We ran r2SCAN+rVV10 on a surface W atom (bonded to 10 W, and to Hf of the adsorbate; level with the adsorbate-free surface's top heavy atom; one of 2 alike) beside intact adsorbed HfCp(NMe2)3 on clean W(110) surface (surface concentration Γ = 0.88 nm⁻²) (remark: partly dissociated, with a bond stretched by over 18%) and found that its shortest W-W bond distance is 2.66 Å, its upper end of the W–W bond-length range is 3.25 Å and its distance from surface W to the bonded Hf atom of the adsorbate is 3.02 Å.